Computed values

α-cristobalite SiO2(101) with 4.9 single silanols per nm², C atom (in a molecule with no bond to the surface; bonded to 3 H and C) of intact adsorbed HNEtMe, coverage 0.61 per nm² by HSE06 ΔSCF on r²SCAN+rVV10 geometries (remark: not checked against measurements; at best metastable, as a reacted form is lower) → core-level C 1s binding-energy shift (relative to C bonded to 3 H and C in gaseous HNEtMe) -0.24 eV